[r2SCAN+U] I8 Np1 Tl3 [C222, #21]: Tl 6s electron count per atom (filled states) = 1.9, normalized first moment of the occupied Tl 6s projected density of states about E_F = -4.31 eV, Tl 6p electron count per atom (filled states) = 1.1, Np 6d electron count per atom (filled states) = 2.3, Np 5f electron count per atom (filled states) = 3.9, normalized first moment of the occupied Np 5f projected density of states about E_F = -1.98 eV
[DFT-r2SCAN] Mn3 Ni1 Rh12 [P4/mmm, #123]: maximum ρλ over the transport axes = 11.0 ×10⁻¹⁶ Ω m², transport spin polarization P_t = -1 %
[DFT-r2SCAN] Au3 Cr1 Pd6 [P21/m, #11]: distance between the nearest chromium and palladium atoms = 2.64 angstrom, distance between the nearest palladium and gold atoms = 2.73 angstrom, d_NN(Pd–Pd) = 2.73 angstrom
[r2SCAN+rVV10] Tl2ErBr5 [C2/c]: effective mass of holes at an angle of 16° to [10−1] = 1.5 m0, b-axis hole effective mass = 4.0 m0, effective mass of holes at an angle of 17° to [101] = 7.7 m0
[r2SCAN+rVV10] C13H14BClN4O4 [P-1, #2]: d_NN(C–C) = 1.38 angstrom, distance between the nearest carbon and chlorine atoms = 1.74 angstrom
[DFT-r2SCAN] Br1 Cs1 F2 Tl2 [P21/m, #11]: bandgap (r2SCAN, SOC not included) = 3.66 eV
[DFT-r2SCAN] Ru1 Sb2 Sc1 [P4/nmm, #129]: mean atomic volume = 21.1 A^3/atom
[r2SCAN+rVV10] Br2 Cl4 Re1 Tl2 [I4/mmm, #139]: Néel point = 26 K, T_MF = 48 K, Weiss constant θ = -118 K, spin-wave bandwidth = 14 meV, maximum magnon velocity v_max = 11 km/s, minimum spin-wave velocity = 3.0 km/s
[DFT-r2SCAN] CuAuSe3S [P21/m]: K/μ = 1.64, speed of sound (longitudinal) = 3.30 km/s, transverse acoustic velocity = 1.91 km/s, v_m = 2.12 km/s, Debye temp. = 227 K, minimum lattice thermal conductivity κ_min = 0.51 W/mK
[r2SCAN shifted to the HSE06 gap] laurionite-type Sr(OH)I: static refractive index n(0) = 1.87, high-frequency dielectric constant = 3.50, n at 589 nm = 1.92, Δn (long-wavelength limit) = 0.043, birefringence at 589 nm = 0.050, constringence = 28
[DFT-r2SCAN] La1 Pd4 Sb2 [P42/mnm, #136]: E_f = -0.78 eV atom⁻¹
[DFT-HSE06] Ga1 In1 Te4 Zn1 [I-4, #82]: calculated energy gap = 1.87 eV